Calculated properties

Q: What does PET-OMAD-S (machine-learned potential) give for Ge9 Sn7 (P3m1)?
A: The Voigt–Reuss–Hill shear modulus is 23.53 GPa, the Hill-averaged Young's modulus is 60.95 GPa, the elastic tensor component C11 is 81.26 GPa, the elastic tensor component C12 is 35.25 GPa, the elastic tensor component C13 is 28.91 GPa and the elastic tensor component C33 is 97.82 GPa.